PdCo₄Fe (P3m1, trigonal) by PET-OMat-S (machine-learned potential) => GH 80.07 GPa, polycrystalline Young's modulus (Hill) 201.0 GPa, C11 261.1 GPa, C12 96.17 GPa, C13 60.84 GPa, C33 274.9 GPa
V₂Zr₂Ge₃ (C2/m, monoclinic) by PBEsol => DOS within ~0.2 eV of EF 0.584 states/eV per atom
MgCa₂O₂I₂ (C2/m, monoclinic) by r2SCAN => formation energy -2.49 eV atom⁻¹
AgAuLa₂Si₂ (P6̄m2, hexagonal) by r2SCAN => formation energy -0.79 eV atom⁻¹
AlGa₂In₄As₇ (C2, monoclinic), biaxially strained by +1.6% in the (001) plane by PBEsol => cell volume per atom 26.2 Å3/atom
ZnSnPb₂Te₄ (P4/mmm, tetragonal) by PET-OMat-S (machine-learned potential) => cell volume per atom 32.4 Å3/atom
Au₂TlKI₄ (I222, orthorhombic), biaxially strained by -3.6% in the (010) plane by WC => theoretical band gap 2.52 eV
AlAgO₂ (Pna2₁, orthorhombic), under uniaxial strain of +0.5% in the [010] direction by PBEsol => theoretical band gap 0.73 eV; vs observed: unstrained AlAgO2 (orthorhombic β, Pna21): band gap = 2.95 eV
Ti3VFe4 (P4/mmm) by MACE-MPA-0 (machine-learned potential) => cell volume per atom 12.7 Å3/atom
Co₂MnSi (Fm3̄m, cubic), fixed MnRh₂Si cell by PBEsol => DOS within ~0.2 eV of EF 0.395 states/eV per atom, ⟨vF⟩ 4.300 10⁵ m/s, spin polarisation near the Fermi level 85.02 %, GH 60.10 GPa, polycrystalline Young's modulus (Hill) 146.7 GPa, C11 149.2 GPa
Y6ScInN8 (C2/m), +2% biaxial strain in the (001) plane, other dimensions held by PBEsol => ΔE vs. the undeformed cell 13.70 meV per atom, average in-plane stress (tensile positive) 7.854 GPa
MgSnZn4O6 (P3) by PBEsol => density 5.378 g/cc, mean nearest-neighbour (NN) spacing 1.993 angstrom, lattice constant a 5.723 angstrom, lattice parameter c 5.448 angstrom, average Sn-site bond length (4 nearest neighbors) 2.202 angstrom
SbN₉ (R3̄, rhombohedral), at a pressure of 2 GPa by rev-vdW-DF2 => median of the optical transition energies 5.023 eV
BeCN₂ (I4̄2d, tetragonal), biaxially strained by +0.75% in the (001) plane by PBEsol => me* 0.92 m_0
In₄NAs₃ (P3m1, trigonal), under uniaxial strain of +2% in the [0001] direction by HSE06 => cell volume per atom 25.2 Å3/atom
AlPt₂Ti (P4/mmm, tetragonal) by HSE12 => theoretical band gap 0.00 eV
Mg2Cu3Ge (P63/mmc) by WC => DOS within ~0.4 eV of EF 0.232 states/eV per atom
MnSrF₆ (P312, trigonal), fixed CaMnF₆ cell by HSE06 => theoretical band gap 5.54 eV
C5H10CdN4O4S2 (P212121), at 2 GPa by rVV10 => softest optical mode frequency at q = 0 (negative if unstable) 39.18 cm⁻¹
GaMnO₃ (P6₃/mmc, hexagonal) by SCAN+rVV10 => DOS within ~0.2 eV of EF 0.236 states/eV per atom, spin polarisation near the Fermi level 100 %, maximum local spin moment 3.902 Bohr magnetons
Cd2SnS3 (C2/m), Immm order by r2SCAN => DOS within ~0.4 eV of EF 0.095 states/eV per atom
SnCdCu₄ (C2/m, monoclinic) by PBEsol => formation energy 0.05 eV atom⁻¹
SnNbTiHf (P4mm, tetragonal) by HSE12 => incompressibility 136 GPa
RhVTi (P2/c, monoclinic), biaxially strained by -1.5% in the (001) plane by PET-OMAD-S (machine-learned potential) => cell volume per atom 13.8 Å3/atom
YSc3InN5 (Imm2) by r2SCAN => cell volume per atom 12.4 Å3/atom
AlRu₄Hf₃ (R3̄m, rhombohedral) by HSE06 => DOS within ~0.2 eV of EF 0.329 states/eV per atom, GH 112.5 GPa, polycrystalline Young's modulus (Hill) 287.8 GPa, C11 364.3 GPa, C12 134.3 GPa, C13 151.8 GPa
FeNb2Se6 (C2/m) by rVV10 => total magnetic moment per atom 0.24 Bohr magnetons per atom
IrBaGeO₆ (P312, trigonal) by optB88-vdW (remark: doubtful: it includes the strain energy of another functional's geometry) => formation energy -1.77 eV atom⁻¹
LiCoSe2 (R-3m) by r2SCAN => formation energy -0.71 eV atom⁻¹
Sc3IrRhGa (I4/mmm) by PBEsol => formation energy -0.89 eV atom⁻¹
Zn₃STe₂ (P3m1, trigonal), under uniaxial strain of -0.5% in the [11̄00] direction by r2SCAN => directional harmonic mean hole mass ⟨1/mh*⟩⁻¹ 0.327 m_0
SnAg₂SiTe₄ (C2, monoclinic) by PET-MAD-S 1.6 (machine-learned potential) => configurational energy (Fmm2 ordering taken as zero) 55.88 meV per atom